{"compound": "Al8Ge", "space_group": "I4/mmm", "method": "PET-MAD-S 1.6 (machine-learned potential)", "bulk modulus [GPa]": 81}
{"compound": "ZrV₃C₄", "space_group": "No. 221", "method": "HSE06", "bulk modulus [GPa]": 298}